tetragonal CuInSe2 (110) on top of cubic CuI (110) / r2SCAN+rVV10 (remark: not checked against measurements) / valence band discontinuity ΔEv (positive if higher in CuInSe2) -0.20 eV / conduction band discontinuity ΔEc (positive if higher in CuInSe2) -1.72 eV
cubic KBr (110) on top of tetragonal Ga2AsP (100) [zincblende (110)] / r2SCAN+rVV10 with HSE06 band edges / valence band discontinuity ΔEv (positive if higher in KBr) -2.16 eV / conduction band discontinuity ΔEc (positive if higher in KBr) 1.60 eV
film of Ni3Au on a-Al2O3 / DFT-r2SCAN (remark: a learned potential made the glass; this method failed a lab check: effective work function on HfO₂) / effective work function of the metal on the dielectric 4.529 eV
P63/mmc Ta2GaC(0001) on P-1 HfZrO4(001) [baddeleyite (001)] / r2SCAN+rVV10 / shortest interfacial contact distance 1.98 Å / interface dipole potential 1.07 eV
PbFCl-type BaHBr (101) deposited on rhombohedral RbLuO2 (0001) / r2SCAN+rVV10 / work of separation 0.13 J/m^2 / shortest interfacial contact distance 3.53 Å / interface dipole potential 0.92 eV
Ru2Si on Si(001), with segregated S / r2SCAN with HSE06 band edges (remark: this method failed its lab check) / n-type SBH 0.60 eV / p-type SBH 0.52 eV
Ti3SiC2–c-BN (110) interface / r2SCAN with HSE06 band edges (remark: this method failed its lab check) / n-type SBH 3.35 eV / p-type SBH 2.43 eV
Mo3Si on Si(001), with segregated Bi / DFT-r2SCAN / interface energy per unit area 1.57 J/m^2